transition-state theory on HSE06-D3(BJ)//r²SCAN+rVV10 predicts that the etch step (*N)2(*NH)SiF + HF(g) + NH3(g) → (*N)(*NH)SiF2 + *NH + NH3(g) (HF breaking the Si-N back bond (to *N), with NH3 as the proton's relay) on β-Si3N4(0001) with 6.0 F and 6.0 NH per nm² (1.50 nm² cell) (remark: r2SCAN+rVV10 missed its lab check on barriers) has a log10 of the elementary-step rate constant in s⁻¹ from the adsorbed state at T = 25 °C of -10.3, a log10 of the elementary-step rate constant in s⁻¹ from the adsorbed state at T = 250 °C of -0.8 and a log10 of the elementary-step rate constant in s⁻¹ from the adsorbed state at T = 600 °C of 4.3.

transition-state theory on HSE06-D3(BJ)//r²SCAN+rVV10 predicts that the etch step (*O)2SiF2 + HF(g) + MeOH(g) → (*O)SiF3 + *OH + CH3OH(g) (HF breaking the Si-O back bond, with MeOH as the proton's relay) on hydroxylated (0001) surface of α-quartz SiO2 with 9.7 geminal Si-OH groups per nm² (computational cell spanning 1.44 nm² in the surface plane) (remark: r2SCAN+rVV10 missed its lab check on barriers; a higher saddle may lie on the way; a lower path may exist) has a log10 of the elementary-step rate constant in s⁻¹ from the adsorbed state at T = 25 °C of -18.3, a log10 of the elementary-step rate constant in s⁻¹ from the adsorbed state at T = 250 °C of -5.6 and a log10 of the elementary-step rate constant in s⁻¹ from the adsorbed state at T = 600 °C of 1.1.

transition-state theory on HSE06-D3(BJ)//r²SCAN+rVV10 gives the reaction H* + H* → H2(g) (recombinative desorption) at two top atoms that face each other across a trough (Si-H and Si-H) on Si(110) surface with H termination (cell cross-section 1.25 nm² parallel to the surface) (remark: r2SCAN+rVV10 missed its lab check on barriers) a lg(k/s⁻¹) at 400 °C of -2.8, a lg(k/s⁻¹) at 600 °C of 1.2, a lg(k/s⁻¹) at 800 °C of 3.7 and a lg(k/s⁻¹) at 1000 °C of 5.5.